Calculated properties

| compound | space group | system | method | remark | calculated minimum direct band gap [eV] |
|---|---|---|---|---|---|
| ordered Cd0.25Hg0.75Te | I-42m, #121 | sheared by +6.75% between the [001] and [110] axes | r²SCAN0 | doubtful | 0.858 |